Calculated properties

We ran LC-ωPBE-D3(BJ)/SMD//B3LYP-D4 on OH⁻ attack on a Si(OH)F$_2$-OSiH$_3$ cluster representing SiO$_2$ with Si–O bond rupture in aqueous medium (microsolvated by 6 extra waters, 1 mol/L etchant, associative route) (remark: this method missed its lab check; the change with temperature is unreliable) and found that its log10 k (Eyring, per bond, k in s⁻¹, 80 °C, 1 M etchant) is 3.1.

When an O atom (neighbours Ga at 1.88 Å (which has 4 O), In at 2.13 Å (5 O), In at 2.23 Å (5 O), In at 2.53 Å (6 O); 1.82 Å from the defect) at an O vacancy (charge +2; the missing O was bonded to 1 In and 2 Ga; nearest metals Ga at 2.1 Å, Ga at 2.2 Å, In at 2.3 Å, Ga at 3.2 Å and In at 3.5 Å) in a-InGaO (In:Ga = 2:1) is calculated with r2SCAN with half a core hole (remark: such values missed their lab check; a learned potential made the glass), the O K-edge onset energy relative to that of the same atom in the defect-free cell is 0.57 eV and the O K-edge XAS centroid shift vs. the same atom in the defect-free structure is -0.36 eV.